cadmium indium selenide in P3m1, no. 156 / HSE06+D3 / total magnetic moment per atom 0.00 μ_B/atom
Ba2SrBr4Cl2 in Pm / r²SCAN / total magnetic moment per atom 0.00 μ_B/atom
Pd3Bi2Te2 in P-3m1, no. 164 / r²SCAN / total magnetic moment per atom 0.00 μ_B/atom
rubidium niobate in Pm-3m, no. 221 / HSE06 / total magnetic moment per atom 0.00 μ_B/atom
Ti2ReC3 in P63/mmc, no. 194 / r²SCAN / total magnetic moment per atom 0.00 μ_B/atom
Li5Hg2Bi5 in P4mm, no. 99 / PBE / total magnetic moment per atom 0.00 μ_B/atom
LaIBr2 in Cmcm / r2SCAN+rVV10 / total magnetic moment per atom 0.00 μ_B/atom
VPtAl in F-43m, no. 216 / PBE / total magnetic moment per atom 0.00 μ_B/atom
Na2ScIO6 in R-3 / r²SCAN / total magnetic moment per atom 0.00 μ_B/atom
LiCaAg in Pnma, no. 62 / PBEsol / total magnetic moment per atom 0.00 μ_B/atom
NbBeSi in P63/mmc / r²SCAN / total magnetic moment per atom 0.00 μ_B/atom
Ga3P3Se2S10 in P1, no. 1 / r2SCAN+rVV10 / total magnetic moment per atom 0.00 μ_B/atom
lutetium oxyselenide in P-3m1, no. 164 / HSE06 / total magnetic moment per atom 0.00 μ_B/atom
ScSeBr in Pmmn, no. 59 / HSE06+D3 / total magnetic moment per atom 0.00 μ_B/atom
wurtzite InP in P63mc / rev-vdW-DF2 / total magnetic moment per atom 0.00 μ_B/atom
CaTe2Br in P-3m1, no. 164 / r2SCAN+rVV10 / total magnetic moment per atom 0.00 μ_B/atom
LiNbAs in Pnma, no. 62 / r²SCAN / total magnetic moment per atom 0.00 μ_B/atom
Li3LaBi2 in P-3m1, no. 164 / r2SCAN+rVV10 / total magnetic moment per atom 0.00 μ_B/atom
PbYCuS3 in Cmcm, no. 63 / r2SCAN+rVV10 / total magnetic moment per atom 0.00 μ_B/atom
Rb2ZnS2 in Ibam, no. 72 / r2SCAN+rVV10 / total magnetic moment per atom 0.00 μ_B/atom
GeSeS in I212121, no. 24 / HSE06 / total magnetic moment per atom 0.00 μ_B/atom
(NO)(BrF6) in R3, no. 146 / r2SCAN+D4 / total magnetic moment per atom 0.00 μ_B/atom
RhPtP in F-43m, no. 216 / PBEsol / total magnetic moment per atom 0.00 μ_B/atom
Pd3AgH in Pm-3m, no. 221 / r²SCAN / total magnetic moment per atom 0.00 μ_B/atom
lead dibromide in P321, no. 150 / r²SCAN / total magnetic moment per atom 0.00 μ_B/atom
PbYCuTe2Se in Cmcm, no. 63 / r²SCAN / total magnetic moment per atom 0.00 μ_B/atom
CdHf(CN2)3 in P-6c2, no. 188 / r²SCAN / total magnetic moment per atom 0.00 μ_B/atom
BaCu2SnTe4 in Ama2, no. 40 / r2SCAN+rVV10 / total magnetic moment per atom 0.00 μ_B/atom
(H3O)LiSO4 in R3, no. 146 / r²SCAN / total magnetic moment per atom 0.00 μ_B/atom
SbSeS in P3m1, no. 156 / PBEsol / total magnetic moment per atom 0.00 μ_B/atom
TlIF in C2/m, no. 12 / rev-vdW-DF2 / total magnetic moment per atom 0.00 μ_B/atom
Ca3Y5Cu2Zn2 in Pm / r²SCAN / total magnetic moment per atom 0.00 μ_B/atom